{"formula": "monoclinic GeCu₂O₄", "sg": "C2/c", "case": "Pb replacing Ge, 1 in 4", "xc": "BLYP", "remark": "doubtful: it includes the strain energy of another functional's geometry", "substitution energy [eV]": 2.12}
{"formula": "cubic Cu₃AsS₄", "sg": "P-43m", "case": "Be replacing Cu, 1 in 12", "xc": "mBEEF", "substitution energy [eV]": -1.22}
{"formula": "Ti12AgZn3", "sg": "P4/mmm", "case": "Au substituting for Zn (site 2 of 2), 1 in 6", "xc": "HSE06", "substitution energy [eV]": -0.65}
{"formula": "orthorhombic lanthanum palladium copper arsenide (La₂PdCu₃As₄)", "sg": "C222", "case": "Au replacing Cu (4-fold site), 1 in 9", "xc": "HSE06", "substitution energy [eV]": 0.33}
{"formula": "orthorhombic tungsten chromium oxide (WCrO₄)", "sg": "Cmmm", "case": "Bi replacing W, 1 in 4", "xc": "r2SCAN", "remark": "not the ground state; doubtful: the cells may differ in a second way, such as a distortion that only some of them made, so their differences needn't come from the stated change", "substitution energy [eV]": 3.32}
{"formula": "tetragonal cadmium tin sulfide (CdSnS₂)", "sg": "P4/mmm", "case": "Ga replacing Sn, 1 in 8", "xc": "SCAN", "remark": "doubtful: it includes the strain energy of another functional's geometry", "substitution energy [eV]": 0.00}
{"formula": "In3Ga3Al2Sb8", "sg": "Cm", "case": "Ge substituting for Ga (site 1 of 3), 1 in 9", "xc": "r2SCAN", "remark": "doubtful", "substitution energy [eV]": 1.00}
{"formula": "rhombohedral Al₄InPAs₄", "sg": "R3m", "case": "Se replacing As (site 3 of 4), 1 in 16", "xc": "r2SCAN", "substitution energy [eV]": 0.59}
{"formula": "SnSiC2", "sg": "R3m", "case": "Bi substituting for Sn, 1 in 7", "xc": "PET-OMat-S (machine-learned potential)", "substitution energy [eV]": 1.79}
{"formula": "trigonal Zr₂Hf₂S₇Se", "sg": "P3m1", "case": "P replacing S (site 1 of 7), 1 in 28", "xc": "r²SCAN+D3(BJ)", "substitution energy [eV]": 2.96}
{"formula": "orthorhombic sodium palladium germanide (NaPd₃Ge₂)", "sg": "Imma", "case": "Ag replacing Pd (site 2 of 2), 1 in 18", "xc": "PBEsol", "substitution energy [eV]": 1.08}
{"formula": "tetragonal barium vanadium oxide (Ba₃VO₅)", "sg": "I4/mcm", "case": "Sr replacing Ba (10-fold site), 1 in 12", "xc": "HSE06", "remark": "doubtful: it includes the strain energy of another functional's geometry", "substitution energy [eV]": 0.44}